Computed values

When Al2AsBi [P3m1] is calculated with PBE+D3 (remark: doubtful: it includes the strain energy of another functional's geometry), the enthalpy of formation is -0.11 eV atom⁻¹.